Within binary-encounter-Bethe (BEB) theory on G0W0 levels//ωB97X-D3(BJ), gaseous YPhCl2 (name: dichloro(phenyl)yttrium) (remark: not checked against measurements) is found to have a total electron impact ionisation cross-section at 70 eV of 25.3 Å², a total electron impact ionisation cross-section at 100 eV of 24.3 Å², a total electron impact ionisation cross-section at 200 eV of 18.8 Å², a total electron impact ionisation cross-section at 500 eV of 10.9 Å² and a total electron impact ionisation cross-section at 1000 eV of 6.55 Å².

An In atom (bonded to 6 O; 2.95 Å from the defect) at interstitial H (charge -1; as a hydroxyl; nearest metals In at 2.6 Å, In at 2.6 Å, In at 2.7 Å, Zn at 2.9 Å and In at 2.9 Å) in amorphous In-Zn oxide (In:Zn = 5:1) was studied in LAK on r2SCAN geometries (remark: such values missed their lab check, which had only other elements; a learned potential made the glass; it may ionize in a larger cell; metals trap two of the electrons, and in HSE06 such forms are almost never as stable as charge +1; includes a lasting rearrangement of the glass), where its C_Q (e²qQ/h) of ¹¹⁵In equals -115 MHz.

An ordered monolayer of the phosphonic acid C6H7O3P (R-PO(OH)2 → RPO3H* + ½ H2, R = phenyl) on bare CoSi2(111), ending in a Si-Co-Si trilayer was studied in r2SCAN+rVV10 on rev-vdW-DF2 geometries (remark: this kind of calculation missed its lab check; at one density or more, a proton has passed between the heads, so the equation gives their average form; at one density or more, includes a rearrangement of the surface), where its most favorable packing density by energy per molecule (3.28 or 4.1) equals 4.10 molecules/nm².

Within G0W0@ωB97X-D3(BJ)//ωB97X-D3(BJ), gaseous HfCl(NH2)3 (name: triamidochlorohafnium) (remark: not checked against measurements) is found to have an EB of occupied level 7 (numbered from the HOMO, degenerate levels grouped) of 16.2 eV, an EB of occupied level 8 (numbered from the HOMO, degenerate levels grouped) of 23.7 eV and an EB of occupied level 9 (numbered from the HOMO, degenerate levels grouped) of 25.8 eV.

A nearest-neighbor v_Ge–Sb_Ge pair in Ge-I (at the measured lattice, charge 0, spin 1/2, about Cs symmetry, nucleus: Sb with 3 Ge at 2.64 to 2.66 Å, part of the defect, 3.56 Å from the atom with the most spin) was studied in r2SCAN on HSE06 geometries, where its ¹²¹Sb NQCC equals 198 MHz and its Voronoi spin population of the atom equals 0.015 electrons.

Within hybrid DFT (HSE06), a nearest-neighbor Be_Si–B_C pair in 4H-SiC (4H polytype, charge 0, spin 1/2, on the hexagonal site of Si and the quasi-cubic site of C, about Cs symmetry, nucleus: Si with 3 C at 1.87 to 1.90 Å and 1 B at 1.93 Å, 1.93 Å from the atom with the most spin) (remark: this charge is never the stable one; probably depends on the cell's size; the isotropic part lacks core polarization) is found to have an A_iso(²⁹Si) of 10.4 MHz and a ²⁹Si anisotropic hyperfine parameter b (with A∥ = a + 2b) of 0.32 MHz.

Within DFT (r2SCAN), an In atom (bonded to 5 O; 3.60 Å from the defect) at an O vacancy holding one H (charge -1; as H on metal; the missing O was bonded to 2 Ga and 1 Zn; nearest metals Ga at 1.4 Å, Ga at 2.1 Å, Zn at 2.6 Å, Ga at 2.9 Å and Ga at 3.1 Å) in amorphous In-Ga-Zn oxide (In:Ga:Zn = 1:2:1) (remark: not checked against measurements; a learned potential made the glass; it may ionize in a larger cell; metals trap two of the electrons, and in HSE06 such forms are almost never as stable as charge +1; without the cell's charged background, about 0.2 eV higher per unit of positive charge; with the core hole its sign may differ) is found to have an In 1s binding energy shift without final-state effects, relative to the In average in the defect-free film of -0.42 eV and an initial-state In 1s core-level shift (CLS) from the same atom's binding energy in the pristine structure of -0.01 eV.

Within optB88-vdW//rev-vdW-DF2, the reaction Mo(PhEt)2* → Mo(PhEt)* + PhEt* on Mo(321) precovered with 5.4 CO per nm² (1.67 nm² cell, PhEt: ethylbenzene) (remark: the same calculation in rev-vdW-DF2 missed its lab check on clean surfaces' barriers) is found to have a saddle-point energy with respect to the gaseous reactant of -3.96 eV and a ΔΔE_TS (covered − clean, each vs. gas phase) of 1.31 eV.

Within harmonic transition-state theory on rev-vdW-DF2, the reaction HCOOH* → HCO* + OH* on Ir(111) precovered with 1.9 hfac per nm² (1.61 nm² cell, hfac: hexafluoroacetylacetonate) (remark: this method missed its lab check on clean surfaces' barriers; any barrier to entering the layer is left out) is found to have a log10 of the reactive sticking coefficient at 300 °C, neglecting site blocking by the layer of -2.7.

Within DFT-PBEsol, the band of the bend of SiH bonded to Ge and two Si (2 modes per cell) beside the reacting site before the step SiH2Cl2(g) → SiH2Cl* + Cl* (at two bonded surface atoms (bare Ge and bare Ge)) on H/Si(110) (H-capped everywhere but the reacting site) (simulation cell of 1.3 nm²) is found to have an intensity-weighted centroid of the harmonic frequencies of 578 cm⁻¹.

An O atom (bonded to 2 Ga and 1 Zn; 3.53 Å from the defect) at interstitial H (charge -1; as H on metal; nearest metals Zn at 1.7 Å, Ga at 1.9 Å, Ga at 2.8 Å, In at 2.8 Å and Zn at 2.9 Å) in amorphous mixed oxide of indium, gallium and zinc in the atomic proportions 1:3:6 was studied in LAK on r2SCAN geometries (remark: such values missed their lab check; a learned potential made the glass; usually not the lowest form at this charge), where its ¹⁷O quadrupole coupling C_Q (eQV_zz/h) equals 4.84 MHz.

Within r2SCAN ΔSCF on r2SCAN+rVV10 geometries, an N atom (bonded to 2 C and Si, and to Hf of the surface) of intact adsorbed SiH3(NMe2) on a-HfO2 with OH coverage of 6.7 nm⁻² (adsorbate coverage of 0.84 per nm²) (remark: its lab check passed, but had no case like this; one small patch, and a learned potential made the glass) is found to have a binding energy Eb of the nitrogen 1s level with respect to the vacuum level of the surface without adsorbates (calibrated to one measured line) of 403.88 eV.